* diamond (carbon), Gd_{C}, 1 × 10²⁰ cm⁻³ neutral defects, each with 1 unpaired spin: r2SCAN + T-matrix and Boltzmann transport (remark: this method missed its lab check; leaves out scattering by the defect's spin or reorientation; the force constants are rough; its structure depends on the supercell's size) mean phonon scattering rate at 4 THz due solely to defect-induced IFC changes 17 ns⁻¹, mean phonon scattering rate at 6 THz due solely to defect-induced IFC changes 610 ns⁻¹, mean phonon scattering rate at 8 THz due solely to defect-induced IFC changes 270 ns⁻¹, mean phonon scattering rate at 12 THz due solely to defect-induced IFC changes 230 ns⁻¹, mean phonon scattering rate at 16 THz due solely to defect-induced IFC changes 190 ns⁻¹, mean phonon scattering rate at 24 THz due solely to defect-induced IFC changes 150 ns⁻¹